DFT results

Sr3P2O8(0001) grown on InGaSb2(100) [zincblende (110)] / r2SCAN+rVV10 with HSE06 band edges / valence offset (film less substrate): -0.99 eV / conduction offset (film less substrate): 6.43 eV
As2Se3(010) grown on ferroelectric orthorhombic HfO2(110) / r2SCAN+rVV10 with HSE06 band edges / valence offset (film less substrate): 1.20 eV / conduction offset (film less substrate): -2.87 eV
Sr3P2O8(0001) grown on Al4CO4(110) / r2SCAN+rVV10 with HSE06 band edges / valence offset (film less substrate): -2.69 eV / conduction offset (film less substrate): -0.37 eV
F-43m GaP(110) on I-42d ZnSiAs2(110) / r2SCAN+rVV10 with HSE06 band edges (remark: not checked against measurements) / valence offset (film less substrate): -0.39 eV / conduction offset (film less substrate): 0.13 eV
CuInS2(110) grown on InGaP2(100) [zincblende (110)] / r2SCAN+rVV10 with HSE06 band edges (remark: not checked against measurements) / valence offset (film less substrate): -0.11 eV / conduction offset (film less substrate): -0.70 eV
Fm-3m PbS(110) on C2/m AlWO4(20-1) / r2SCAN+rVV10 with HSE06 band edges / valence offset (film less substrate): 1.89 eV
CeO2(111) grown on rhombohedral MoS2(0001) / r2SCAN+rVV10 with HSE06 band edges / valence offset (film less substrate): -1.79 eV / conduction offset (film less substrate): 0.28 eV
Zn2V2O7(110) grown on BaO2H2(001) / r2SCAN+rVV10 with HSE06 band edges / valence offset (film less substrate): -0.40 eV / conduction offset (film less substrate): -3.43 eV
ZnAl2O4(110) grown on BP(110) / r2SCAN+rVV10 with HSE06 band edges / valence offset (film less substrate): -2.90 eV / conduction offset (film less substrate): 1.18 eV
SrF2(111) grown on Ag2BaSnS4(010) / r2SCAN+rVV10 with HSE06 band edges / valence offset (film less substrate): -4.71 eV / conduction offset (film less substrate): 3.04 eV
AlAs(110) grown on CuAlSe2(110), lattice match 3 / r2SCAN+rVV10 (remark: this method missed its lab check) / valence offset (film less substrate): -0.15 eV / conduction offset (film less substrate): 0.01 eV
Mg4Ta2O9(0001) grown on NiTiO3(0001) / r2SCAN+rVV10 with HSE06 band edges / valence offset (film less substrate): -0.95 eV / conduction offset (film less substrate): 0.78 eV
R-3c InF3(01-12) on P-3m1 MgAl2C2(0001) / r2SCAN+rVV10 with HSE06 band edges / valence offset (film less substrate): -5.99 eV / conduction offset (film less substrate): -2.08 eV
BeTe(110) grown on CuAlSe2(110), lattice match 3 / r2SCAN+rVV10 with HSE06 band edges (remark: this method missed its lab check) / valence offset (film less substrate): 0.64 eV / conduction offset (film less substrate): 0.72 eV
KSmS2(10-14) grown on BaCu4S3(011) / r2SCAN+rVV10 with HSE06 band edges (remark: 4f levels left out) / valence offset (film less substrate): -1.21 eV / conduction offset (film less substrate): 1.01 eV
F-43m CdTe(100) on P4/nmm PbBrF(001) / r2SCAN+rVV10 with HSE06 band edges / valence offset (film less substrate): 2.43 eV